Q: What does mBEEF give for TiPt₂S₂Se₄ (No. 156) (remark: doubtful: it includes the strain energy of another functional's geometry)?
A: The formation energy is -0.7 eV/atom.

Q: What does r²SCAN+rVV10 give for LiLuPtSn (No. 216)?
A: The formation energy is -1.0 eV/atom.

Task: estimate the r²SCAN+SOC result for CaSn₄Se₃S₂ (No. 8) (remark: doubtful: it includes the strain energy of another functional's geometry).
Answer: formation energy -0.8 eV/atom

Q: What does WC give for Ag₂MnPbSe₄ (No. 121) (remark: doubtful: it relaxed to a cell whose proportions differ from the given one's by over 8%)?
A: The formation energy is -0.2 eV/atom.